Simulation summary

α-cristobalite SiO$_{2}$(101) with 4.9 Q3 silanols (single Si-OH) per nm², reaction O-AlEt2* → O-AlHEt* + CH2=CH2 (β-hydride elimination; following O-H* + AlEt3 → O-AlEt2* + C2H6; the grafted Al is bonded to one O and one OH of the surface), 1.63 nm² slab cell; r²SCAN+rVV10 (remark: not checked against measurements); E$_{rxn}$ to fully separated products 1.70 eV; ΔE$_{r}$ at the best site identified, products at infinite separation 1.42 eV; ΔE$_{rxn}$ (adsorbed products, before desorption) 1.48 eV; energy needed to release the adsorbed product into the gas phase 0.22 eV
gaseous InH2(SiMe3), name: dihydrido(trimethylsilyl)indium; ωB97X-D3(BJ); distance between the central In atom and a coordinating H atom 1.738 Å; distance between In and Si 2.546 Å; H–In–H valence angle 114 deg; narrowest H–In–Si angle 122 deg; largest H–In–Si bond angle 124 deg
wurtzite GaN with 12.5% Sr and 12.5% Ti on the cation sublattice, unstressed single-domain crystal, disorder represented by a single Ga$_{36}$Sr$_{6}$Ti$_{6}$N$_{48}$ quasirandom cell; PBEsol (remark: the same calculation in r2SCAN+rVV10 missed its lab check); piezoelectric charge constant d33 5.0 pm/V; piezoelectric charge constant d31 -2.1 pm/V; piezoelectric charge constant d15 -4.3 pm/V; substrate-clamped piezoelectric response d33,f along c 3.39 pm/V
adsorbed CH$_{2}$CHCHCH$_{2}$O on Ru(0001); rev-vdW-DF2; nearest-neighbour C_ads–Ru_surf distance 2.17 Å; nearest-neighbour O_ads–Ru_surf distance 2.12 Å; d$_{max}$(C-C) within the adsorbate 1.52 Å; d_C–O of the adsorbed species 1.44 Å
the reaction NH3* → NH2* + H* on Mo(110) precovered with 12.5 CO per nm², 1.12 nm² cell; RPBE//rev-vdW-DF2 (remark: the products may have a lower form, or attract); reverse E$_{a}$ relative to isolated adsorbed products 0.87 eV
splitting of Ta(C$_{2}$H$_{4}$)I$_{4}$* into TaI$_{4}$* and C$_{2}$H$_{4}$* on the Al$_{3}$Ta(110) surface with aluminum as the outermost layer; RPBE//rev-vdW-DF2; activation energy from the adsorbed reactant 0.25 eV
amorphous In-Ga-Zn oxide (In:Ga:Zn = 3:1:1), O atom (neighbours In at 2.04 Å (which has 5 O), In at 2.11 Å (5 O), In at 2.15 Å (6 O); 2.53 Å from the defect) at an O vacancy holding two H (charge 0; as two H on metals; the missing O was bonded to 3 In and 1 Ga; nearest metals Ga at 1.8 Å, In at 2.3 Å, In at 2.7 Å, In at 2.7 Å and In at 3.4 Å); r²SCAN ΔSCF (remark: not checked against measurements; a learned potential made the glass); O 1s core-level binding energy shift relative to the O average in the defect-free film -0.50 eV
monoclinic ZrO2 (P21/c), Si on O's site, on the 4e site with 3 Zr + 1 O neighbours at a mean 2.21 Å; DD-RSH-CAM; (4+/2+) defect level above the top of the valence band 4.09 eV; (4+/2+) defect level below the bottom of the conduction band 2.20 eV; (2+/0) defect level above the top of the valence band 5.09 eV; (2+/0) defect level below the bottom of the conduction band 1.20 eV; (0/2-) defect level above the top of the valence band 5.32 eV; (0/2-) defect level below the bottom of the conduction band 0.97 eV
the aqueous cleavage of the Si-O bond of SiF2-O in the ring SiF2O(SiH2O)2 (a cluster model of strained SiO2) by H3PO4, 3 further explicit waters, etchant at 1 mol/L, associative path; B3LYP-D4/C-PCM (remark: this method missed its lab check); rise in G at 25 °C evaluated between the same two points as the ωB97M-V barrier 33.0 kJ/mol
bare W(110), tetrakis(dimethylamido)hafnium adsorbed on a full inhibitor layer of p-toluidine (bound by toluidine → C7H8N* + ½ H2; 2.0 per nm²), less one molecule per cell,, 1.48 nm² cell, gas at 10 Pa; transition-state theory on rev-vdW-DF2//r²SCAN+rVV10 (remark: not checked against measurements; with estimated vibrations); common logarithm of the fraction of sites occupied by the intact molecule at equilibrium at 250 °C, disregarding reactions -11.8
gas-phase dissociative electron attachment e⁻ + Ir(hfac)(CO)2 → Ir(CO)2⁻ + hfac, hfac: hexafluoroacetylacetonato; PBE0-D3(BJ)//ωB97X-D3(BJ) (remark: not checked against measurements); 0 K thermochemical limit for the reaction 2.65 eV
amorphous gallium zinc oxide with an atomic Ga:Zn ratio of 2:1, Ga atom (neighbours O at 1.81, 1.83 and 1.84 Å; nearest metal Ga at 2.88 Å; 1.81 Å from the defect) at an O vacancy (charge +1; the missing O was bonded to 2 Ga and 1 Zn; nearest metals Ga at 1.4 Å, Ga at 1.8 Å, Zn at 2.6 Å, Ga at 3.5 Å and Zn at 3.6 Å); HSE06 on r²SCAN geometries (remark: not checked against measurements; a learned potential made the glass; this method's Ga and In couplings were 30 to 70% too small in two measured radicals; the isotropic part lacks core polarization; this form is never the stable one in HSE06); isotropic average Tr(A)/3 of the ⁶⁹Ga hyperfine tensor 907 MHz; smallest-magnitude principal value of the ⁶⁹Ga hyperfine tensor 850 MHz; ⁶⁹Ga hyperfine principal value (intermediate in magnitude) 852 MHz; principal value of A(⁶⁹Ga) with the largest magnitude 1019 MHz